r2SCAN+rVV10 predicts that the reaction GeH2(g) → GeH2* (addition to dangling bonds; the Ge atom bridges the two sites) at two neighbouring atoms of a step's edge (bare Si and bare Si) on otherwise H-terminated Si(001)-(2×1) with nonrebonded SB steps (4.73 nm² supercell) (remark: a structure isn't fully relaxed; one of the step's bonds has already formed) has a ZPE correction to the adsorption energy of the unreacted adsorbed state of 0.11 eV.
r2SCAN+rVV10 gives the reaction SiHCl(g) → SiHCl* (addition to dangling bonds; the Si atom bridges the two sites) at the two atoms of one dimer (bare Ge and bare Ge) on otherwise H-covered Si(001)-2×1 (2.36 nm² cell) (remark: one of the step's bonds has already formed) a ZPE correction to the adsorption energy of the unreacted adsorbed state of 0.07 eV.
r2SCAN+rVV10 predicts that the etch step (*O)SiF3 + MeOH(g) → *OH + SiF3(OCH3)(g) (MeOH breaking the last Si-O back bond; once the site has reacted with 2 HF) on α-cristobalite SiO2(101) with 4.9 single silanols per nm² (1.63 nm² cell) has a zero-point energy correction to the adsorption energy prior to reaction of 0.05 eV and a ΔE_ZPE (separated reactants → separated products) of 0.02 eV.